Relaxed structures from a DFT study of the aqueous oxidation of the Si-Sb bond of SiH2(OH)-SbH2 (a cluster model of antimony-doped silicon) by peracetic acid; 3 further explicit waters, multistep oxidation

They can include metastable forms and fragments. Learned potentials proposed many of the starting structures.

An intermediate (2 C, 15 H, 7 O, 1 Sb and 1 Si atoms, singlet), relaxed in B3LYP-D4 in a continuum of water:
26
pbc="F F F"
O 0.399 -0.4 1.96
Si 1.259 0.458 0.766
Sb -0.903 0.456 -0.871
O -2.542 -0.112 0.221
O 0.835 1.088 -2.462
C 1.86 1.562 -1.917
C 2.935 2.219 -2.735
O 2.052 1.518 -0.646
O -1.965 0.559 2.877
O -2.654 -2.781 0.366
O -0.117 -2.993 1.328
H 0.212 -1.357 1.769
H 1.489 1.655 1.59
H 2.248 -0.578 0.399
H -1.17 -0.736 -2.024
H -1.61 1.844 -1.511
H -2.448 0.19 1.155
H 3.847 1.604 -2.677
H 3.174 3.204 -2.308
H 2.626 2.322 -3.782
H -2.659 -1.786 0.279
H -1.882 1.508 3.052
H -2.76 -3.116 -0.537
H -1.045 -2.995 0.976
H -0.131 -3.592 2.09
H -1.049 0.258 2.643

An intermediate (2 C, 15 H, 7 O, 1 Sb and 1 Si atoms, singlet), relaxed in B3LYP-D4 in a continuum of water:
26
pbc="F F F"
O 1.625 1.911 -0.681
Si 1.479 1.596 0.998
Sb 2.497 -0.617 2.059
O 0.074 0.418 0.608
O -1.043 1.05 -0.15
C -2.259 0.681 0.293
C -2.354 -0.265 1.447
O -3.209 1.154 -0.311
O 1.757 -0.088 -2.503
O -1.985 -2.037 -1.904
O 0.385 -1.57 -0.962
H -0.534 -1.754 -1.361
H 2.778 2.333 1.351
H 0.534 2.485 1.737
H 2.757 0.243 3.527
H 1.076 -1.351 2.689
H 2.346 2.53 -0.873
H -3.411 -0.444 1.675
H -1.835 0.153 2.321
H -1.853 -1.212 1.196
H 2.686 -0.349 -2.593
H 1.755 0.682 -1.872
H -2.508 -1.221 -1.97
H -1.979 -2.402 -2.804
H 0.957 -1.084 -1.672
H 0.262 -0.84 -0.247

An intermediate (2 C, 15 H, 7 O, 1 Sb and 1 Si atoms, singlet), relaxed in B3LYP-D4 in a continuum of water:
26
pbc="F F F"
O 1.485 1.893 1.906
Si 0.398 2.24 0.755
Sb 1.04 1.032 -1.449
O 2.838 0.179 -1.066
O 0.28 -0.681 0.843
C 0.957 -1.235 1.76
C 0.784 -2.723 1.982
O 1.765 -0.589 2.494
O -1.808 -1.748 -0.406
O -3.005 0.444 -1.475
O -1.09 2.186 -2.096
H 1.618 0.909 2.17
H 0.524 3.673 0.417
H -1.004 1.852 0.991
H 0.229 -0.3 -2.051
H 1.64 1.895 -2.756
H 2.81 -0.316 -0.231
H 0.963 -3.258 1.036
H 1.461 -3.102 2.757
H -0.259 -2.923 2.276
H -0.99 -1.417 0.061
H -1.482 -2.334 -1.106
H -3.605 0.777 -0.792
H -2.579 -0.363 -1.078
H -1.844 1.559 -1.892
H -1.128 2.349 -3.051

An intermediate (2 C, 15 H, 7 O, 1 Sb and 1 Si atoms, singlet), relaxed in B3LYP-D4 in a continuum of water:
26
pbc="F F F"
O 0.105 0.73 -1.592
Si 1.386 1.621 -1.332
Sb 3.056 0.359 0.303
O 4.635 1.604 -0.099
O -1.962 0.54 -0.225
C -1.854 0.543 1.085
C -3.169 0.571 1.809
O -0.765 0.52 1.667
O -2.516 -2.214 -1.025
O 0.257 -1.981 -1.499
O 1.253 -1.173 0.887
H -1.035 0.621 -0.743
H 2.295 1.821 -2.485
H 1.196 2.88 -0.572
H 3.823 -1.091 -0.052
H 3.068 0.537 1.972
H 5.407 1.391 0.449
H -3.783 -0.283 1.481
H -3.714 1.489 1.538
H -3.018 0.531 2.894
H -2.556 -1.257 -0.837
H -3.06 -2.334 -1.819
H 0.226 -1.009 -1.688
H -0.689 -2.215 -1.376
H 0.9 -1.601 0.059
H 0.512 -0.6 1.2
